Simulation summary

At the MACE-MPA-0 (machine-learned potential) level, Zn2HgCdSe4 in Pm shows a ΔH_mix relative to CdZnSe2 (R3m) and HgZnSe2 (R3m) of 0.367 meV/atom.